Simulation summary

[DFT-PBEsol] In₂HfTaSi₂ (indium hafnium tantalum silicide) (space group P3̄m1) (remark: doubtful: it includes the strain energy of another functional's geometry): formation energy per atom = 0.14 eV per atom
[PET-MAD-S 1.6 (machine-learned potential)] TiMoSi₄ (titanium molybdenum silicide) (space group Amm2): formation energy per atom = -0.35 eV per atom